At the DFT (r2SCAN) level, Cr3 W1 in P4/mmm shows a μ0M of 0.024 T and a spin polarisation at the Fermi level of -4 %.
At the r2SCAN+rVV10 level, AlCrSe3 in Cmc21 shows a μ0M of 0.31 T.
At the DFT (r2SCAN) level, Sc1 Tc2 U1 in P4/mmm shows a μ0M of 0.037 T and a spin polarisation at the Fermi level of 19 %.
At the r2SCAN+U level, Ba1 Eu2 Mn2 O7 in Cmcm shows a μ0M of 1.53 T and a spin polarisation at the Fermi level of 100 %.
According to DFT (r2SCAN), CuPd3O6 in R3 has a μ0M of 0.11 T and a spin polarisation at the Fermi level of 71 %.
At the DFT (r2SCAN) level, Ba3Sc2PuO9 in P-3m1 shows a μ0M of 0.11 T.
According to DFT (r2SCAN), Ca1 Ce3 P4 in Cmmm has a μ0M of 0.11 T and a spin polarisation at the Fermi level of 98 %.
At the r2SCAN+U level, Co1 F6 Mn1 Zn1 in P-31c shows a μ0M of 0.22 T.